Computed values

## Ag1 Cu1 In1 Sn1 (No. 25)
SOGGA11 results
near-Fermi-level density of states (DOS, window half-width ≈ 0.2 eV): 0.374 states/eV per atom

## Al5GaN5As (P1), +2.4% biaxial strain in the (001) plane, other dimensions held
DFT-HSE06 results
calculated band gap: 1.6 eV

## Ca2 Mn1 O6 Sb1 (No. 12), sheared by +2.4% between the [001] and [010] axes
DFT-PBEsol results
remark: not the ground state; doubtful: the gap is so narrow that the bands may be inverted
harmonic average of the effective mass of holes over crystal directions: 1.631 m_e

## C2H5O3Re (No. 14), external pressure of 1.5 GPa
HSE06+D3 results
calculated band gap: 5.0 eV

## Ga5Al3Sb5As3 (Pm)
PET-OMat-S (machine-learned potential) results
remark: without LO-TO splitting
highest optical phonon frequency at Γ: 328 1/cm

## Al1 Mn4 Ru3 (No. 71)
DFT-PBEsol results
ΔH_f: 0.1 eV atom⁻¹

## ilmenite CdSnO3 (No. 148), uniaxial strain ∥ [1-100]: +2.4%, transverse dimensions constant
DFT-HSE06 results
remark: doubtful
harmonic average of the effective mass of holes over crystal directions: 2.525 m_e

## Bi2 Se9 Y4 (No. 2), fixed Bi2Sb4Se9 cell
rev-vdW-DF2 results
remark: doubtful
electron effective mass m*: 0.59 m_e

## C12H10Cl2ZnN2O4 (No. 2)
HSE06+D3(BJ) results
calculated band gap: 3.6 eV

## C1 O1 S1 (No. 160)
PET-OMat-S+D3(BJ) (machine-learned potential) results
atomic volume: 21 Å³/atom

## As1 Au2 Cs4 P1 (No. 38)
TM results
harmonic average of the effective mass of holes over crystal directions: 0.873 m_e

## Al1 Ni1 Zn2 (No. 194)
PET-OMat-S (machine-learned potential) results
atomic volume: 14 Å³/atom

## Hf1 Pt1 S3 Te1 (No. 156), +1.5% axial strain in the [0001] direction
DFT (LDA) results
remark: doubtful: the gap is so narrow that the bands may be crossed or inverted
calculated band gap: 0.0 eV

## C2H6Hg (No. 14)
HSE06+D3 results
calculated E_g (direct): 5.368 eV

## O6 Pt1 Sb2 Sr1 (No. 146)
DFT-PBEsol results
remark: doubtful
harmonic average of the effective mass of holes over crystal directions: 2.221 m_e

## Cr1 Cs2 F5 (No. 123), fixed Cs2MoF5 cell
DFT-HSE06 results
maximum local spin moment: 2.859 μB